{"compound": "lithium nickel tin oxide (Li5Ni3Sn2O10)", "space_group": "P1", "method": "HSE06 hybrid DFT", "computed minimum direct band gap [eV]": 2.62, "density ρ [g/cm^3]": 5.38, "formation energy ΔEcp relative to the most competing phases [meV/atom]": 13}